Computed values

Task: estimate the r2SCAN with HSE06 band edges result for N at the P position in beta-P4Ru (space group P-1) (2i site at (0.27, 0.43, 0.45)) (remark: further charges may be stable).
Answer: unpaired-electron count n_unp at a net charge of +2 0.00, unpaired-electron count n_unp at a net charge of +1 1, unpaired-electron count n_unp at a net charge of 0 0.00 and unpaired-electron count n_unp at a net charge of -1 1

Task: estimate the DFT-HSE06 result for the (11-21) surface of Ba3P6O6N8 (space group P-3) (ending in N over P, from the bulk band edges).
Answer: E_vac − E_VBM 6.67 eV